Calculated properties

r2SCAN+rVV10 run on amorphous phase of Ta3N5, reaction Ta-N + HCl → Ta-Cl + H-N of one molecule with one Ta-N bond, one typical site: 2.06 Å bond, attacked Ta with 5 N neighbors, leaving N with 4 Ta neighbors, angles to the bond 100°, 112° and 134° (remark: this method missed its lab check on reaction energies; a learned potential made the glass; other bonds change too; the search is unsure in glasses with a metal; the molecule splits at another bond first; the attacked bond doesn't fully break) finished: Gibbs free energy of reaction at 25 °C with each gas at 1 bar = 2.54 eV, Gibbs free energy of reaction at 400 °C with each gas at 1 bar = 3.18 eV, Gibbs free energy of reaction at 900 °C with each gas at 1 bar = 4.00 eV
r2SCAN+rVV10 run on amorphous Y2Si2O7, reaction Si-O + NH3 → Si-NH2 + H-O of one molecule with one Si-O bond, at one 1.61 Å bond picked for a low transition state, with the attacked Si bonded to 4 O, and the leaving O to 1 Si and 2 Y at angles of 88° and 141° to the bond (remark: this method missed its lab check on reaction energies; a learned potential made the glass; other bonds change too; the search is unsure in glasses with a metal; the attacked bond doesn't fully break) finished: Gibbs free energy of reaction at 25 °C with each gas at 1 bar = 0.58 eV, Gibbs free energy of reaction at 400 °C with each gas at 1 bar = 1.20 eV, Gibbs free energy of reaction at 900 °C with each gas at 1 bar = 1.97 eV
r2SCAN+rVV10 run on P-doped amorphous SiO2 (PSG) with eight Si atoms for every P atom (simulation cell Si32P4O74), reaction Si-O + H2S → Si-SH + H-O of one molecule with one Si-O bond, attack on the Si of an SiO4 unit at one 1.62 Å bond chosen for a low saddle point, leaving O shared by 2 Si with a bridging angle of 132° (remark: this method missed its lab check on reaction energies; the glass is a bond-switching model) finished: Gibbs free energy of reaction at 25 °C with each gas at 1 bar = 1.00 eV, Gibbs free energy of reaction at 400 °C with each gas at 1 bar = 1.61 eV, Gibbs free energy of reaction at 900 °C with each gas at 1 bar = 2.37 eV
r2SCAN+rVV10 run on amorphous La2Si2O7, reaction La-O + NH3 → La-NH2 + H-O of one molecule with one La-O bond, at one 2.64 Å bond picked as typical, with the attacked La bonded to 8 O, and the leaving O to 1 Si and 3 La at angles of 94°, 98° and 113° to the bond (remark: this method missed its lab check on reaction energies; a learned potential made the glass; other bonds change too; the search is unsure in glasses with a metal; the attacked bond doesn't fully break) finished: Gibbs free energy of reaction at 25 °C with each gas at 1 bar = 1.57 eV, Gibbs free energy of reaction at 400 °C with each gas at 1 bar = 2.21 eV, Gibbs free energy of reaction at 900 °C with each gas at 1 bar = 3.02 eV
r2SCAN+rVV10 run on hydrogenated amorphous silicon carbonitride (SiCN:H) with 21% H (modelled as Si46N32C26H28), reaction Si-N + H2 → Si-H + H-N of one molecule with one Si-N bond, at one 1.84 Å bond picked for a low product, with the attacked Si bonded to 1 N and 3 C, and the leaving N to 3 Si at angles of 84° and 132° to the bond (remark: this method missed its lab check on reaction energies; the glass is a bond-switching model; this glass's gap and easiest reactions may be those of defects) finished: Gibbs free energy of reaction at 25 °C with each gas at 1 bar = -0.30 eV, Gibbs free energy of reaction at 400 °C with each gas at 1 bar = 0.19 eV, Gibbs free energy of reaction at 900 °C with each gas at 1 bar = 0.86 eV
r2SCAN+rVV10 run on amorphous phase of MgAl2O4, reaction Mg-O + HF → Mg-F + H-O of one molecule with one Mg-O bond, at a representative 2.09 Å Mg–O bond, with the attacked Mg coordinated by 4 O, and the leaving O by 2 Al and 2 Mg at 84°, 102° and 129° to that bond (remark: this method missed its lab check on reaction energies; a learned potential made the glass; other bonds change too; the search is unsure in glasses with a metal; the molecule falls apart with no barrier) finished: Gibbs free energy of reaction at 25 °C with each gas at 1 bar = -0.39 eV, Gibbs free energy of reaction at 400 °C with each gas at 1 bar = 0.20 eV, Gibbs free energy of reaction at 900 °C with each gas at 1 bar = 0.98 eV
r2SCAN+rVV10 run on amorphous phase of Zn2SiO4, reaction Si-O + NH3 → Si-NH2 + H-O of one molecule with one Si-O bond, for cleavage of one typical Si–O bond of length 1.61 Å, Si center bound to 4 O, departing O bound to 1 Si and 2 Zn, angles at O of 108° and 143° to the bond (remark: this method missed its lab check on reaction energies; a learned potential made the glass; other bonds change too; the search is unsure in glasses with a metal; the attacked bond doesn't fully break) finished: Gibbs free energy of reaction at 25 °C with each gas at 1 bar = 1.86 eV, Gibbs free energy of reaction at 400 °C with each gas at 1 bar = 2.51 eV, Gibbs free energy of reaction at 900 °C with each gas at 1 bar = 3.34 eV
r2SCAN+rVV10 run on Si28B6P4O75 model of BPSG with three B and two P for every 14 Si, reaction Si-O + HCl → Si-Cl + H-O of one molecule with one Si-O bond, single typical site: bond length 1.6 Å, Si under attack with 4 O neighbors, departing O with 2 Si neighbors and a bond angle of 138° (remark: this method missed its lab check on reaction energies; the glass is a bond-switching model; the attacked bond doesn't fully break) finished: Gibbs free energy of reaction at 25 °C with each gas at 1 bar = 1.75 eV, Gibbs free energy of reaction at 400 °C with each gas at 1 bar = 2.36 eV, Gibbs free energy of reaction at 900 °C with each gas at 1 bar = 3.14 eV
r2SCAN+rVV10 run on hydrogenated amorphous silicon carbide (SiC:H) with 42% H (modelled as Si40C44H60), reaction Si-Si + CH3OH → Si-OCH3 + H-Si of one molecule with one Si-Si bond, at one 2.38 Å bond picked as typical, with the attacked Si bonded to 3 C and 1 Si, and the leaving Si to 3 C and 1 Si at angles of 97°, 109° and 115° to the bond (remark: this method missed its lab check on reaction energies; the glass is a bond-switching model; other bonds change too) finished: Gibbs free energy of reaction at 25 °C with each gas at 1 bar = 1.34 eV, Gibbs free energy of reaction at 400 °C with each gas at 1 bar = 2.07 eV, Gibbs free energy of reaction at 900 °C with each gas at 1 bar = 3.00 eV
r2SCAN+rVV10 run on amorphous phase of Ta2O5, reaction Ta-O + H2S → Ta-SH + H-O of one molecule with one Ta-O bond, a single 1.94 Å bond, picked for its low product energy, between the attacked Ta (bound to 6 O) and the leaving O (bound to 2 Ta, bond angle 133°) (remark: this method missed its lab check on reaction energies; a learned potential made the glass; other bonds change too; the search is unsure in glasses with a metal; the attacked bond doesn't fully break) finished: Gibbs free energy of reaction at 25 °C with each gas at 1 bar = 0.52 eV, Gibbs free energy of reaction at 400 °C with each gas at 1 bar = 1.18 eV, Gibbs free energy of reaction at 900 °C with each gas at 1 bar = 2.01 eV
r2SCAN+rVV10 run on amorphous ZrSiO4, reaction Zr-O + NH3 → Zr-NH2 + H-O of one molecule with one Zr-O bond, at one 1.93 Å bond picked for a low transition state and for a low product, with the attacked Zr bonded to 7 O, and the leaving O to 2 Zr at an angle of 116° to the bond (remark: this method missed its lab check on reaction energies; a learned potential made the glass; other bonds change too; the search is unsure in glasses with a metal; the attacked bond doesn't fully break) finished: Gibbs free energy of reaction at 25 °C with each gas at 1 bar = -0.19 eV, Gibbs free energy of reaction at 400 °C with each gas at 1 bar = 0.47 eV, Gibbs free energy of reaction at 900 °C with each gas at 1 bar = 1.30 eV